Calculated properties

* monoclinic gallium sesquioxide, V(Ga) defect, Ga site type: 4 × O at mean 1.84 Å, spin polarization 3 μB at q = +2 and 2 μB at q = +1: r2SCAN (remark: the same atoms are lower as another defect; the spin is unsure; one charge would lose its carrier to a band; such values missed their lab check) relaxation energy (charge +1, from the geometry of charge +2) 1.55 eV